We ran DFT-r2SCAN on Ta₂NiAl₃(112̄0) surface [R3̄m] (ISPIN = 1) and found that its surface formation energy is 2.44 J/m2.